Pd₂Pt₂Ni₇ [C2/m] by PBEsol => Pd-site bond length averaged over the 12 nearest neighbours 2.592 Å
PdFe [C2/m] by PBEsol => Pd-site bond length averaged over the 12 nearest neighbours 2.682 Å
Y₂CoIr₂Pd [C2/m] by r²SCAN (remark: not the ground state) => Pd-site bond length averaged over the 12 nearest neighbours 2.887 Å
PdNi₅ [C2/m] by PBEsol => Pd-site bond length averaged over the 12 nearest neighbours 2.546 Å
CoPdPt6Ni6 [Cm] by PBEsol => Pd-site bond length averaged over the 12 nearest neighbours 2.645 Å
MnFeCo2Pd6 [P21/m] by PBEsol => Pd-site bond length averaged over the 12 nearest neighbours 2.680 Å
MnPd₂Co₃ [C2/m] by r²SCAN => Pd-site bond length averaged over the 12 nearest neighbours 2.652 Å
Co₄Pd₅Ni [P2/m] by PBEsol => Pd-site bond length averaged over the 12 nearest neighbours 2.617 Å